Simulation summary

rVV10 run on ZrTeS4 (space group C2/m), sheet, 2 layers finished: energy of cleavage = 0.38 J m-2
LDA run on MnS2 (space group R-3m, rhombohedral), 2D sheet, 4-layer finished: energy of cleavage = 0.12 J m-2